At the r²SCAN level, SrMg3Ag9 (C2/m) shows a nearest neighbours (Mg–Ag) of 2.77 Å, a nearest neighbours (Ag–Ag) of 2.81 Å and a nearest neighbours (Sr–Ag) of 3.37 Å. At the r²SCAN level, SrTiNbIr2 (I-4m2) shows a nearest neighbours (Nb–Ir) of 2.58 Å, a nearest neighbours (Ti–Ir) of 2.58 Å and a nearest neighbours (Sr–Ir) of 3.39 Å. According to r2SCAN+rVV10, Tl4AgSn3Br12 (Im-3m) has a nearest neighbours (Ag–Br) of 2.76 Å, a nearest neighbours (Sn–Br) of 2.79 Å and a nearest neighbours (Tl–Br) of 3.94 Å. According to r²SCAN, TaB (Cmcm) has a nearest neighbours (B–B) of 1.89 Å and a nearest neighbours (Ta–B) of 2.39 Å. At the r²SCAN level, Mn3N4 (Pnma) shows a nearest neighbours (Mn–N) of 1.79 Å. At the r2SCAN+rVV10 level, C6H5ClN6 (Pc) shows a nearest neighbours (H–N) of 1.01 Å, a nearest neighbours (C–H) of 1.08 Å, a nearest neighbours (C–N) of 1.30 Å, a nearest neighbours (N–N) of 1.36 Å and a nearest neighbours (C–Cl) of 1.75 Å. According to r2SCAN+U, Mg2ZnMnO4 (I-42m) has a nearest neighbours (Mg–O) of 1.97 Å, a nearest neighbours (Zn–O) of 1.98 Å and a nearest neighbours (Mn–O) of 2.06 Å. According to r2SCAN+rVV10, K3SbI6 (P21/c) has a nearest neighbours (Sb–I) of 3.03 Å and a nearest neighbours (K–I) of 3.41 Å.